Computed values

Calculations on a neutral vacancy on the antimony sublattice (V_Sb) (site 1 of 3) in Cu₁₁Sb₃ in Pm, #6 (Cu-rich limit, 28-atom supercell) with MACE-MPA-0 (machine-learned potential) yield an E_form of 1.32 eV.
With DFT-r2SCAN, we obtain for a neutral vacancy on the cobalt sublattice (V_Co) in CoWTi₂ in P4/mmm, #123 (32-site supercell, all Δμ = 0 relative to the elemental phases) an E_form of 2.30 eV.
With GAM, we obtain for a neutral vacancy on the silver sublattice (V_Ag) (next to 6 Ag and 8 Sc) in CuAg₅Sc₆ in Immm, #71 (24-site supercell, all Δμ = 0 relative to the elemental phases) (remark: doubtful: it includes the strain energy of another functional's geometry) an E_form of 1.61 eV.
With rev-vdW-DF2, we obtain for a neutral vacancy on the ruthenium sublattice (V_Ru) (next to 4 Al, 2 Nb and 2 Ti) in Al₃Ru₆Nb₂Ti in I4/mmm, #139 (24-site supercell, all Δμ = 0 relative to the elemental phases) (remark: doubtful: it includes the strain energy of another functional's geometry) an E_form of 2.24 eV.
With r²SCAN+SOC, we obtain for a neutral vacancy on the indium sublattice (V_In) (site 1 of 4) in In₉Y₂Mg in P4/mmm, #123 (24-site supercell, all Δμ = 0 relative to the elemental phases) (remark: doubtful: it includes the strain energy of another functional's geometry) an E_form of 0.43 eV.
With DFT (LDA), we obtain for a neutral vacancy on the oxygen sublattice (V_O) in AuBa₂O₂Cl in R3̄m, #166 (42-site supercell, all Δμ = 0 relative to the elemental phases) (remark: doubtful: it includes the strain energy of another functional's geometry) an E_form of 4.21 eV.
Calculations on a neutral vacancy on the tantalum sublattice (V_Ta) in RuTa₃ in Pm3̄n, #223 (Ta-rich limit, 32-atom supercell) with DFT-r2SCAN yield an E_form of 3.80 eV.
With DFT-r2SCAN, we obtain for a neutral vacancy on the gallium sublattice (V_Ga) (site 2 of 3) in Al₂Ga₅InN₈ in C222, #21 (32-site supercell, all Δμ = 0 relative to the elemental phases) an E_form of 7.25 eV.
Calculations on a neutral vacancy on the selenium sublattice (V_Se) (site 2 of 2) in Zn₅Cd₅S₈Se₂ in Cm, #8 (40-site supercell, all Δμ = 0 relative to the elemental phases) with DFT-HSE06 (remark: doubtful: it includes the strain energy of another functional's geometry) yield an E_form of 3.10 eV.
With PET-MAD-S 1.6 (machine-learned potential), we obtain for a neutral Ti-on-Rh antisite in TiRhP in P31m (27-atom cell, from the pure elements) an E_form of 0.28 eV.
With DFT-PBEsol, we obtain for a neutral vacancy on the oxygen sublattice (V_O) (site 9 of 10) in In₂SiO₅ in P1̄, #2 (32-site supercell, all Δμ = 0 relative to the elemental phases) an E_form of 5.02 eV.
With DFT-PBEsol, we obtain for a neutral Pb vacancy in PbPdO2 in Imma (32-atom cell, from the pure elements) an E_form of 2.91 eV.
With DFT-r2SCAN, we obtain for a neutral vacancy on the silicon sublattice (V_Si) (4-fold site) in NiNbSi₂ in P4/nmm, #129 (32-site supercell, all Δμ = 0 relative to the elemental phases) (remark: doubtful) an E_form of 3.16 eV.
Calculations on neutral antisite aluminum on the nickel sublattice (Al_Ni) (site 3 of 5) in AlGaNi₁₄ in P4/mmm, #123 (32-site supercell, all Δμ = 0 relative to the elemental phases) with PET-OMat-S (machine-learned potential) yield an E_form of -0.66 eV.
Calculations on a neutral vacancy on the selenium sublattice (V_Se) (site 3 of 5) in Pt₃ZrSe₅Te₃ in P3m1, #156 (36-site supercell, all Δμ = 0 relative to the elemental phases) with BEEF-vdW (remark: doubtful: it includes the strain energy of another functional's geometry) yield an E_form of 1.43 eV.
Calculations on a neutral vacancy on the oxygen sublattice (V_O) in Sn₂Ti₆O in Fm3̄m, #225 (36-site supercell, all Δμ = 0 relative to the elemental phases) with DFT-PBEsol yield an E_form of 5.33 eV.
With DFT-r2SCAN, we obtain for a neutral Te vacancy (site 2 of 2) in Ag5BiTe6 in C2/m (36-atom cell, from the pure elements) (remark: doubtful: the cells may differ in a second way, such as a distortion that only some of them made, so their differences needn't come from the stated change) an E_form of 0.44 eV.
Calculations on neutral antisite strontium on the zinc sublattice (Sr_Zn) in ZnSr₂NSb in P2₁/m, #11 (30-site supercell, all Δμ = 0 relative to the elemental phases) with DFT-HSE06 (remark: doubtful: it includes the strain energy of another functional's geometry) yield an E_form of 1.56 eV.
With MS-PBEl, we obtain for neutral antisite gold on the palladium sublattice (Au_Pd) (site 2 of 3) in Al₆AuPd₅ in P2/m, #10 (24-site supercell, all Δμ = 0 relative to the elemental phases) (remark: doubtful: it includes the strain energy of another functional's geometry) an E_form of 1.02 eV.
With DFT-PBEsol, we obtain for a neutral native yttrium interstitial (Yᵢ) in PtRh₂Y₅ in Fmmm, #69 (32-site supercell, all Δμ = 0 relative to the elemental phases) (remark: doubtful: a reported test of magnetic order or of stability may not show what is said of it) an E_form of 2.53 eV.
With PET-OMat-S (machine-learned potential), we obtain for neutral antisite aluminum on the vanadium sublattice (Al_V) in Al₃V₂ in C2/m, #12 (V-rich limit, 30-atom supercell) an E_form of 0.98 eV.
With DFT-HSE06, we obtain for neutral hydrogen at an interstitial site (Hᵢ) in Ga₂Zn₂Pt₂Mg in R3̄m, #166 (28-site supercell, all Δμ = 0 relative to the elemental phases) (remark: doubtful: it includes the strain energy of another functional's geometry) an E_form of 0.83 eV.
With BEEF-vdW, we obtain for a neutral vacancy on the sulfur sublattice (V_S) (site 2 of 2) in Ga₂ZnS₂Te₂ in P1, #1 (35-site supercell, all Δμ = 0 relative to the elemental phases) (remark: doubtful: it includes the strain energy of another functional's geometry) an E_form of 2.30 eV.
With r²SCAN+SOC, we obtain for a neutral vacancy on the indium sublattice (v_In) in InV₃C₂ in P6₃/mmc, #194 (48-site supercell, all Δμ = 0 relative to the elemental phases) an E_form of 1.28 eV.